Computed values

[r2SCAN on HSE06 geometries] 4H-SiC, B atom occupying a Si lattice site, 4H polytype, charge 0, spin 1/2, on the hexagonal site of Si, about Cs symmetry, nucleus: C with 4 Si at 1.88 to 1.89 Å, 2.96 Å from the atom with the most spin (remark: in a test radical the isotropic part was over 25% off the all-electron value): ¹³C Fermi contact term a = 13.6 MHz, dipolar ¹³C hyperfine coupling constant T (A∥ = a_iso + 2T) = 4.70 MHz
[r2SCAN on HSE06 geometries] C in Fd-3m, Cu on C's site, charge +1, spin 1, about C3v symmetry, nucleus: C with 4 C at 1.54 to 1.56 Å, 2.95 Å from the atom with the most spin, mean of 3 alike (remark: in a test radical the isotropic part was over 25% off the all-electron value): ¹³C Fermi contact term a = 4.25 MHz, dipolar ¹³C hyperfine coupling constant T (A∥ = a_iso + 2T) = -0.49 MHz
[PBEsol on HSE06 geometries] α-Al2O3 in R-3c, C on O's site, charge +1, spin 1/2, about C1 symmetry, nucleus: C with 1 O at 1.56 Å and 3 Al at 1.94 to 2.06 Å, part of the defect and with the most spin (remark: this charge is never the stable one): ¹³C Fermi contact term a = 49.5 MHz, dipolar ¹³C hyperfine coupling constant T (A∥ = a_iso + 2T) = 64.4 MHz, site spin magnetisation (Voronoi-cell integration) = 0.634 electrons
[r2SCAN on HSE06 geometries] diamond cubic Si in Fd-3m, Al on Si's site next to interstitial C, charge 0, spin 1/2, about C2v symmetry, nucleus: C with 2 Si at 1.82 Å and 1 Al at 1.88 Å, part of the defect and with the most spin (remark: in a test radical the isotropic part was over 25% off the all-electron value): ¹³C Fermi contact term a = 104 MHz, dipolar ¹³C hyperfine coupling constant T (A∥ = a_iso + 2T) = 50.8 MHz